{"compound": "Si(100)-(2×1), with one H on each dimer atom", "system": "reaction Si-H* + B2H6 → Si-B2H5* + H2, 1.18 nm² cell", "method": "r²SCAN+rVV10", "remark": "other bonds change too", "length of the new B-Si bond in the product [Å]": 2.16}
{"compound": "Si dangling bond back-bonded to three Si atoms near the HfO2/Si(001) interface", "system": "0.6 Å into the Si from interface 1, the upper (001) face of Si against HfO2, total charge 0, reaction: Si-H → H in one of that atom's back bonds", "method": "RPBE + transition-state theory with a kT/h prefactor", "remark": "one path at one site in one model; the same calculation in HSE06 missed its lab check", "log10 of the zero-point-corrected forward rate per second (at 125 °C)": -3.5, "log10 of the zero-point-corrected forward rate per second (at 400 °C)": 3.4}
{"compound": "gaseous GeH2(PH3)⁻", "system": "doublet, in loosely held pieces, anion of: dihydrido(phosphine)germanium", "method": "ωB97X-D3(BJ)", "Hirshfeld charge on the Ge atom [e]": -0.55, "Hirshfeld spin population on the Ge atom": 0.85}
{"compound": "SiO2 layer on Si0.75Ge0.25(001) strained to match silicon in-plane", "system": "Si dangling bond (backed by two Si and one Ge, a model of the Pb1 centre) near the interface, 1.0 Å into the Si0.75Ge0.25 from interface 1, total charge 0, reaction: Si• + HF → Si-F + H", "method": "HSE06", "remark": "one path at one site in one model; a route with other bond changes is lower; an end point may not be fully relaxed; more than one step, with one saddle converged; not checked against measurements", "energy of the transition state relative to the neutral dangling bond alone and HF in the gas [eV]": 1.87}
{"compound": "Al2O3/Al0.25Ga0.75N(0001) interface", "system": "Al atom (bonded to 3 N at 1.86 Å; 2.0 Å from the defect's centre; 6.0 Å into the Al0.25Ga0.75N from the interface at the Ga face (0001) of Al0.25Ga0.75N) at an N vacancy (charge +1; 6.1 Å into the Al0.25Ga0.75N from the interface at the N face (000-1) of Al0.25Ga0.75N) in a stack", "method": "HSE06", "remark": "one small model of the interface; the glass has partly ordered", "intrinsic-atomic-orbital (IAO) charge of Al (ground state) [e]": 0.97}
{"compound": "gas-phase dissociative ionization e⁻ + MoO2EtCl → Mo(O)EtCl⁺ + O + 2 e⁻", "method": "ωB97M-V//ωB97X-D3(BJ)", "remark": "not checked against measurements", "thermochemical threshold energy at 0 K [eV]": 13.78}
{"compound": "bare W(110)", "system": "reaction Hf(OiPr)4 → C12H27HfO4* + H* (by C-H scission; Hf(OiPr)4 = tetraisopropoxohafnium) at a full inhibitor layer of acetylacetone (enol) (bound by Hacac → C5H7O2* + ½ H2; 2.7 per nm²), 1.48 nm² cell", "method": "optB88-vdW//r²SCAN+rVV10", "remark": "not checked against measurements", "transition-state energy (relative to the separated reactants) [eV]": 1.25, "activation barrier (from the adsorbed state) [eV]": 2.40, "shift of the transition-state energy by the inhibitor (inhibited less uninhibited surface, each at its best site) [eV]": 4.11, "reaction energy (from the separated reactants to the adsorbed products) [eV]": 0.59}
{"compound": "amorphous phase of In-Ga-Zn-O with 2:1:2 cation stoichiometry", "system": "metal with a share of the trapped electrons at interstitial H (charge -1; with two electrons trapped on metals)", "method": "LAK on r²SCAN geometries", "remark": "such values missed their lab check, which had only other elements; a learned potential made the glass; most sites may ionize in a larger cell; some sites aren't minima in HSE06; most sites include a lasting rearrangement of the glass; most sites are probably less stable than at charge +1", "size of the quadrupole coupling C_Q of ¹¹⁵In (mean over 19 sites where that is In) [MHz]": 272, "size of the quadrupole coupling C_Q of ¹¹⁵In (lowest of 19 sites where that is In) [MHz]": 155, "size of the quadrupole coupling C_Q of ¹¹⁵In (highest of 19 sites where that is In) [MHz]": 394, "scatter (1σ) of the size of the quadrupole coupling C_Q of ¹¹⁵In (over 19 sites where that is In) [MHz]": 63, "size of the quadrupole coupling C_Q of ¹¹⁵In (mean over the 10 sites where it's bonded to 4 O) [MHz]": 269, "size of the quadrupole coupling C_Q of ¹¹⁵In (mean over the 8 sites where it's bonded to 5 O) [MHz]": 274}
{"compound": "gaseous IrO2I", "system": "name: iododioxoiridium", "method": "ωB97M-V//ωB97X-D3(BJ)", "remark": "not checked against measurements; spin-contaminated; probably a little low, as the bonds to iodine come out too short", "anion vertical detachment energy [eV]": 3.05}
{"compound": "amorphous Si3N4 with 4.3×10¹⁴ cm⁻² NH2 and 4.3×10¹⁴ cm⁻² NH", "system": "reaction N-H* + MoO2Cl2 → N-MoO2Cl* + HCl at a full inhibitor layer of 2,2,6,6-tetramethyl-3,5-heptanedione (enol) (bound by Hthd + NH2* → C11H19O2* + NH3; 1.7 per nm²), 1.16 nm² supercell, gas pressure 10 Pa", "method": "transition-state theory on optB88-vdW//r²SCAN+rVV10", "remark": "not checked against measurements; from a constrained structure, not a true saddle; its edge-sharing tetrahedra may be unusually reactive; one patch of a glass that a learned potential made; the slab has a lower form; with estimated vibrations", "log10 of the net rate per site in s⁻¹, ignoring competing reactions (250 °C)": -12.8, "log10 of the net rate per site in s⁻¹, ignoring competing reactions (400 °C)": -10.0, "log10 of the net rate per site in s⁻¹, ignoring competing reactions (550 °C)": -8.2}
{"compound": "the gas-phase dissociative electron attachment e⁻ + MoF5(OH) → MoF5⁻ + OH", "method": "CCSD(T)//ωB97X-D3(BJ)", "remark": "not checked against measurements; a large triples correction", "thermochemical threshold energy at 0 K [eV]": -0.50}
{"compound": "clean Si0.5Ge0.5(100) with the p(2×2) buckled-dimer reconstruction", "system": "recoil ejection of Ge from the surface, kick along the outward normal to the Ge atom, which has 2 Ge-Ge and 1 Ge-Si bonds to the surface and is outermost, 1.22 nm² cell at 0 K", "method": "r²SCAN", "mean length of its Ge-Ge bonds to the surface (before the kick) [Å]": 2.54, "length of its Ge-Si bond to the surface (before the kick) [Å]": 2.46}
{"compound": "NaCl-type MgO", "system": "(001) thin film with in-plane lattice fixed to that of VN, I4/mmm structure, pseudocubic frame with a ≤ b", "method": "PBEsol", "remark": "the same calculation in r2SCAN+rVV10 missed its lab check; r2SCAN+rVV10 missed a lab check of how strain shifts anatase's soft mode", "soft-mode frequency along a [cm-1]": 497, "soft-mode frequency along b [cm-1]": 497, "soft-mode frequency along c [cm-1]": 303, "soft-mode share of the ionic permittivity along a": 1, "soft-mode share of the ionic permittivity along b": 1, "soft-mode share of the ionic permittivity along c": 1}
{"compound": "molecular O2 at an interstitial site in a-Ga-Zn-O (Ga:Zn atomic ratio 2:1)", "system": "adjacent to a void, where the 0 charge state is a spin-triplet O2 molecule with one O coordinated to Zn at 2.34 Å and the other to no cation, E_F at the conduction band edge, with respect to gaseous O2", "method": "r²SCAN", "remark": "a learned potential made the glass; not checked against measurements, and a related check on crystals missed; without dispersion; one site in one model", "formation energy (charge -1) [eV]": -0.12, "formation energy (charge -2) [eV]": -0.63}
{"compound": "gas-phase ion-pair formation e⁻ + Zr(NH2)3(NMe2) → Zr(NH2)2(NMe2)⁺ + NH2⁻ + e⁻", "method": "B2GP-PLYP-D3(BJ)//ωB97X-D3(BJ)", "remark": "not checked against measurements", "thermochemical threshold energy at 0 K [eV]": 9.08}
{"compound": "the gas-phase reaction Ir(MeCp)(cod) → Ir(cod) + MeCp", "system": "cod: 1,5-cyclooctadiene", "method": "r²SCAN-D4//PBE0-D3(BJ)", "remark": "not checked against measurements", "reaction enthalpy at 298 K [kJ/mol]": 444.4}
{"compound": "AlSb", "space_group": "F-43m", "system": "In on Al's site, neutral, 1e20 defects/cm³, 300 K, relaxation-time approximation", "method": "HSE06 (partly with r²SCAN force constants) + T-matrix and Boltzmann transport", "remark": "the same calculation in r2SCAN missed its lab check", "phonon frequency (below which 50% of the heat is carried) [THz]": 2.0, "phonon mean free path (below which 50% of the heat is carried) [nm]": 220}
{"compound": "amorphous phase of In-Ga-Zn-O with 3:1:2 cation stoichiometry", "system": "O atom (neighbours Ga at 1.85 Å (which has 4 O), Zn at 2.04 Å (4 O), In at 2.19 Å (6 O)), defect-free, melt-quenched sample 1", "method": "r²SCAN ΔSCF", "remark": "not checked against measurements; a learned potential made the glass", "core-level O 1s binding-energy shift (relative to its element's mean in the defect-free film) [eV]": -0.17}
{"compound": "In2O3 in the amorphous phase", "system": "In atom (bonded to 5 O at 2.08 to 2.23 Å) (the lower in coupling of 2 such), defect-free, melt-quenched sample 4", "method": "HSE06 on r²SCAN geometries", "remark": "such values missed their lab check, which had only other elements; a learned potential made the glass; the sign means little, as η is near 1", "quadrupole coupling C_Q of ¹¹⁵In [MHz]": -98}
{"compound": "diffusion of the O vacancy along the (110) twin boundary in monoclinic ZrO2", "system": "q = +2", "method": "PBEsol", "remark": "not checked against measurements; no finite-size charge correction; the two grains differ in potential", "migration barrier (along [001]) [eV]": 0.74, "migration barrier (in the plane, perpendicular to [001]) [eV]": 0.91, "migration barrier in the easiest direction minus the bulk's [eV]": 0.06}
{"compound": "gas-phase reaction GeH3(NCO) → GeH2 + HNCO", "method": "ωB97M(2)//PBE0-D3(BJ)", "remark": "not checked against measurements", "activation enthalpy at 298 K (one step) [kJ/mol]": 255.8}
{"compound": "CoSi2", "space_group": "Fm-3m", "system": "free-standing 0.51 nm thick (111) film, 5 atomic layers, both faces Si-terminated and cut 1.53 Å above the next Si layer, 300 K, current along [10-1]", "method": "RPBE on rescaled r²SCAN geometries", "remark": "not checked against measurements", "ballistic conductance per width (Fermi level shifted by -0.2 eV) [G₀/nm]": 6.19, "ballistic conductance per width (Fermi level shifted by -0.1 eV) [G₀/nm]": 5.88, "ballistic conductance per width (Fermi level shifted by +0.1 eV) [G₀/nm]": 5.57, "ballistic conductance per width (Fermi level shifted by +0.2 eV) [G₀/nm]": 5.55}
{"compound": "gaseous TaO(OH)2", "system": "name: dihydroxooxotantalum", "method": "PBE0-D3(BJ)//ωB97X-D3(BJ)", "remark": "not checked against measurements", "vertical ionization energy [eV]": 8.32, "adiabatic ionization energy [eV]": 7.75, "vertical electron affinity [eV]": 0.94, "adiabatic electron affinity [eV]": 1.05, "anion vertical detachment energy [eV]": 1.17}
{"compound": "NiSi2 (nickel disilicide)", "space_group": "Fm-3m", "system": "Cu_{i}", "method": "PBEsol + defect scattering theory", "remark": "not checked against measurements; the real crystal may never be dilute in its defects; may not be converged with the cell's size", "residual resistivity in the dilute limit [μΩ cm per at.%]": 3.52}
{"compound": "bare Ru(0001) slab", "system": "O atom (bonded to C, and to Ru of the surface) of intact adsorbed acetic acid, surface coverage 0.99 nm⁻²", "method": "r²SCAN ΔSCF on r²SCAN+rVV10 geometries", "remark": "not checked against measurements", "core-level O 1s binding-energy shift (relative to O bonded to C in gaseous AcOH, after adding the adsorbate-free surface's work function) [eV]": -0.87, "initial-state part of the O 1s shift (relative to O bonded to C in gaseous AcOH, after adding the adsorbate-free surface's work function) [eV]": 2.23, "final-state (screening) part of the O 1s shift (relative to O bonded to C in gaseous AcOH, after adding the adsorbate-free surface's work function) [eV]": -3.10}
{"compound": "oxygen vacancy in amorphous In–Ga–Zn–O (In:Ga:Zn = 1:3:2)", "system": "number of atoms: 168, sample index: 6", "method": "HSE06 (relaxed in HSE06) + transition-state theory with r²SCAN prefactors", "remark": "a learned potential made the glass; not checked against measurements", "log10 of the defect's diffusivity in cm²/s (at 100 °C, Fermi level at the conduction band minimum, with trapping at charge 0)": -29.7, "log10 of the defect's diffusivity in cm²/s (at 200 °C, Fermi level at the conduction band minimum, with trapping at charge 0)": -23.9, "log10 of the defect's diffusivity in cm²/s (at 300 °C, Fermi level at the conduction band minimum, with trapping at charge 0)": -20.1, "log10 of the defect's diffusivity in cm²/s (at 400 °C, Fermi level at the conduction band minimum, with trapping at charge 0)": -17.4}
{"compound": "fluorinated (111) surface of bixbyite Y2O3 bearing 3.1 bridging fluorine atoms per square nanometer", "system": "etch step HCl(g) → Cl (on 3 Y) + H (on 1 O) (HCl splitting its H-Cl bond, starting over Y and O), 1.94 nm² slab model", "method": "HSE06-D3(BJ)//r²SCAN+rVV10", "calculated gap of the thin slab with its surface states (before the step) [eV]": 5.15, "highest occupied level of the slab (before the step, relative to vacuum) [eV]": -6.79, "lowest unoccupied level of the slab (before the step, relative to vacuum) [eV]": -1.63, "calculated gap of the thin slab with its surface states (with the products adsorbed) [eV]": 5.20}
{"compound": "amorphous Si28B24N54C8H10 cell representing SiBCN with 8 at.% H", "system": "reaction B-N + NH3 → B-NH2 + H-N of one molecule with one B-N bond, at a 1.44 Å bond chosen as representative, where the B under attack is bound to 2 N and 1 C and the departing N to 2 B and 1 Si, that N having back bonds at 98° and 129° to the bond", "method": "r²SCAN on r²SCAN+rVV10 geometries", "remark": "not checked against measurements; the glass is a bond-switching model; this glass's gap and easiest reactions may be those of defects", "energy of the molecule beside the bond before it reacts (relative to the free gas and the empty glass) [eV]": -0.01}
{"compound": "Ru-substituted IrAl(110) (one Al replaced in the terminating Al/Ir plane)", "method": "rev-vdW-DF2", "height of Ru above the clean surface's top atoms [Å]": -0.06, "displacement of Ru from the lattice site [Å]": 0.06, "distance from Ru to the nearest Ir [Å]": 2.65, "distance from Ru to the nearest Al [Å]": 2.91, "Bader charge of Ru [e]": 0.08, "largest displacement of a host atom [Å]": 0.11}
{"compound": "gaseous Mo(CF3)Cl5⁻", "system": "doublet, anion of: pentachloro(trifluoromethyl)molybdenum", "method": "ωB97X-D3(BJ)", "largest Cl-Mo-Cl angle [degrees]": 172}
{"compound": "MgO (magnesium oxide)", "space_group": "Fm-3m", "system": "shear plane (111), shear direction [-1-12], remaining stresses zero", "method": "RPBE", "remark": "past the first instability in r2SCAN", "true shear stress (at 17.5% shear strain) [GPa]": 11.3, "true shear stress (at 21% shear strain) [GPa]": 12.0, "true shear stress (at 24.5% shear strain) [GPa]": 12.3, "true shear stress (at 28% shear strain) [GPa]": 12.3, "true shear stress (at 31.5% shear strain) [GPa]": 11.9}
{"compound": "amorphous oxide of Ga and Zn in the atomic ratio 1:5", "system": "O atom (neighbours Ga at 1.85 Å (which has 3 O), Zn at 1.95 Å (4 O), Zn at 1.95 Å (3 O); 2.36 Å from the defect) at an O vacancy holding one H (charge 0; as H on metal; the missing O was bonded to 1 Ga and 3 Zn; nearest metals Ga at 1.7 Å, Zn at 2.0 Å, Zn at 2.0 Å, Zn at 2.2 Å and Zn at 3.1 Å)", "method": "LAK on r²SCAN geometries", "remark": "not checked against measurements; a learned potential made the glass; this form is never the stable one in HSE06", "isotropic ¹⁷O hyperfine coupling [MHz]": -35.9, "principal ¹⁷O hyperfine value (smallest in size) [MHz]": -27.1, "principal ¹⁷O hyperfine value (middle in size) [MHz]": -27.2, "principal ¹⁷O hyperfine value (largest in size) [MHz]": -53.5}